DFT results

Calculations on a (10-10)-oriented surface of ScAu2Zn2Ga intermetallic (P-3m1) (11.6 Å thick film) with HSE06 yield a work function Φ of 4.46 eV.
Calculations on a (0001)-oriented surface of Fe2Co2Al intermetallic (R-3m) (12.3 Å thick film) with TM yield a work function Φ of 4.21 eV.
With PBEsol, we obtain for a (100)-oriented surface of BaPdInSn2 intermetallic (I4mm) (9.7 Å thick film) a work function Φ of 3.64 eV.
With PBEsol, we obtain for a (11-20)-oriented surface of ScZr2Rh4Zn intermetallic (R-3m) (6.7 Å thick film) a work function Φ of 4.22 eV.
With AM05, we obtain for the (110) surface of Au2AgAl (P4/mmm) (6.6 Å film) a work function Φ of 4.38 eV.
With HSE06, we obtain for a (001)-oriented surface of TaRh intermetallic (P2/m) (18.1 Å thick film) a work function Φ of 4.52 eV.
Calculations on a (110)-oriented surface of titanium niobium nitride Ti2Nb3N5 (I4/mmm) (8.6 Å thick film) with HSE06 yield a work function Φ of 2.76 eV.
Calculations on a (100)-oriented surface of PdNiAu6 intermetallic (I4/mmm) (4.0 Å thick film) with HISS yield a work function Φ of 5.16 eV.
Calculations on a (100)-oriented surface of LaAu3Al3 intermetallic (Pmmn) (8.8 Å thick film) with HSE12 yield a work function Φ of 4.04 eV.
Calculations on a (010)-oriented surface of hafnium titanium germanide Hf2Ti3Ge4 (P21/c) (10.3 Å thick film) with r2SCAN+SOC yield a work function Φ of 3.42 eV.
With r2SCAN+D4, we obtain for a (001)-oriented surface of Au5Ag6Zn intermetallic (Immm) (18.1 Å thick film) a work function Φ of 4.55 eV.
With HSE06, we obtain for a (110)-oriented slab of Zr4FeAg intermetallic (around 9 Å in thickness) (remark: doubtful: this k-mesh is coarse for a metal) a work function Φ of 3.18 eV.
Calculations on a (110)-oriented surface of Mg4La2PtAg intermetallic (Amm2) (7.8 Å thick film) with r2SCAN yield a work function Φ of 3.46 eV.
Calculations on a (010)-oriented slab of nickel vanadium selenide NiV2Se4 (around 8 Å in thickness) with PBEsol yield a work function Φ of 4.92 eV.
Calculations on the (11-20) surface of Y2SnC (R-3m) (7.2 Å film) with r2SCAN+D3(BJ) yield a work function Φ of 2.24 eV.
Calculations on a (100)-oriented surface of Nb3Al8 intermetallic (C2/m) (9.2 Å thick film) with r2SCAN yield a work function Φ of 4.01 eV.